Simulation summary

## antifluorite K<sub>2</sub>O
DFT (LDA) results
static permittivity: 7.8
experiment: static permittivity = 16 (at 450 MHz)

## high quartz (O<sub>2</sub>Si), +3% biaxial strain parallel to (0001), zero out-of-plane strain
non-SCC DFTB (tight binding) results
energy relative to the unstrained cell: 21.66 meV/atom
mean in-plane stress, positive in tension: 8.527 GPa

## Au<sub>2</sub>CuSn<sub>3</sub> (C2/m), +2% strain along the [010] axis, no transverse cell relaxation
DFT-PBE results
remark: doubtful
energy relative to the unstrained cell: 2.432 meV/atom

## CoGd<sub>2</sub>Ge<sub>2</sub> (C2/m)
PBE+U results
energy of formation: -0.70 eV per atom

## SrScSn2Si2 (Amm2)
DFT-PBEsol results
density of states within about 0.2 eV of the Fermi level: 0.411 states/eV per atom

## NiAs-type FeO, uniaxial strain ε = +1.5% along [11-20]
DFT-PBE results
net moment: 0.00 μB per atom

## Al<sub>3</sub>N<sub>6</sub>Sc<sub>2</sub>Y (C2/m), biaxial ε<sub>∥</sub> = -1%, (001) plane
PET-OMAD-S (machine-learned potential) results
volume: 10.3 Å³ per atom

## Cd<sub>2</sub>SeTe (P-4m2), biaxial ε<sub>∥</sub> = -2.4%, (001) plane
HSE06@PBE results
calculated smallest direct gap: 1.157 eV

## BP (P6<sub>3</sub>/mmc)
DFT (LDA) results
bulk modulus: 74 GPa
experiment: BP (F-43m): bulk modulus = 173 GPa

## O<sub>3</sub>ScY (R-3c)
DFT-PBEsol results
remark: doubtful
energy of formation: -3.40 eV per atom

## CNTh (C2/m), biaxial ε<sub>∥</sub> = +1%, (100) plane
DFT-PBEsol results
remark: doubtful: the cell isn't fully relaxed
lowest optical phonon at the zone centre (negative if imaginary): 94.89 cm⁻¹
mean electronic relative permittivity: 7.539
long-wavelength refractive index (mean over directions): 2.746

## AuGa<sub>3</sub> (Amm2)
DFT-PBEsol results
volume: 17.8 Å³ per atom

## B<sub>2</sub>In<sub>3</sub>P<sub>3</sub>Sb<sub>2</sub> (R3m), under 4 GPa
DFT-PBE results
volume: 21.2 Å³ per atom

## wurtzite CdTe (P6<sub>3</sub>mc), -3% biaxial strain parallel to (0001), zero out-of-plane strain
DFT-PBE results
mean distance to the nearest neighbour: 2.807 Å
shortest distance from Te to its first shell of neighbours: 2.807 Å
longest distance from Te to its first shell of neighbours: 2.821 Å

## S<sub>3</sub>Se<sub>2</sub>Zn<sub>5</sub> (R3m)
DFT (LDA) results
mean electron mass: 0.14 electron masses

## diamond cubic Si (Fd-3m)
DFT (LDA) results
calculated band gap: 0.45 eV
experiment: band gap = 1.12 eV (adamantine, 300 K)